First-principles data

HSE06 run on Cu2ZnSiSe3S [Cm], (11-1) surface, ending in Se over Si, from the bulk band edges finished: ionization potential = 6.03 eV
r2SCAN run on cubic Sc2O3 [No. 206], missing Sc atom paired with a Zr-on-Sc substitution (remark: the host may rearrange around Zr_Sc–v_Sc(+1)) finished: transition level above valence band (+1/-2) = 0.76 eV
HSE06 run on beta-Li3TaO4 [C2/c], O vacancy, site 8f at 0.2 0.12 0.37 (remark: further charges may be stable) finished: transition level above valence band (-1/-2) = 5.57 eV, transition level below conduction band (-1/-2) = 0.64 eV
r²SCAN+rVV10 run on monoclinic LiBa2GaS4 [No. 11], (10-1)-oriented surface, Li-terminated, with Ba beneath finished: outer atoms move out from slab middle (Li) = -0.44 Å